| Crystal | Space group | System | Theory | Hill-averaged Poisson ratio | Longitudinal sound speed in the polycrystalline material [km/s] | Polycrystalline shear wave velocity [km/s] | Elastic Debye temperature θD [K] |
|---|---|---|---|---|---|---|---|
| Rb2SeI6 | Fm-3m | - | PBEsol | 0.307 | 2.136 | 1.127 | 110.1 |
| Ru3LiC | Pm-3m | in the unit cell of LiFe3C | PBEsol | 0.334 | 8.493 | 4.236 | 648.0 |
| CdCu4Hf | F-43m | - | PBEsol | 0.288 | 4.812 | 2.625 | 362.7 |
| Ga2Ir3Ti | P4/mmm | under an applied pressure of 5 GPa | PBEsol | 0.334 | 5.149 | 2.574 | 358.6 |
| ZrK2PoO6 | Fm-3m | - | r²SCAN | 0.226 | 7.072 | 4.208 | 575.4 |
| Ni7V | P-6m2 | - | HSE06 | 0.344 | 6.046 | 2.945 | 448.4 |
| Pd7Hf | Fm-3m | under an applied pressure of 3 GPa | r²SCAN | 0.351 | 4.844 | 2.324 | 314.3 |
| Cs2NaFeF6 | Fm-3m | - | PBEsol | 0.282 | 3.819 | 2.105 | 274.8 |